DFT results

| Formula | Symmetry | Functional | Atomic volume [Å^3/atom] |
|---|---|---|---|
| RhNi₅Zr₂ | Pbam, #55 | DFT (r2SCAN) | 13.2 |
| Pb₂Sc₂Ca₂O | I4/mmm, #139 | DFT (r2SCAN) | 23.5 |
| Ga₃PuB₄O₁₂ | C2, #5 | r²SCAN+U | 9.8 |
| Mg₂Ca₇N₆ | C2/m, #12 | DFT (r2SCAN) | 16.2 |
| Y4CBi2 | I4/mmm | r²SCAN+rVV10 | 26.4 |
| Pd₃Ba₂As₃ | Immm, #71 | DFT (r2SCAN) | 22.8 |
| MoLaSr₂O₆ | C2/m, #12 | r²SCAN+U | 15.0 |
| TiK₈P₄ | Fd3̄m, #227 | r²SCAN+rVV10 | 31.7 |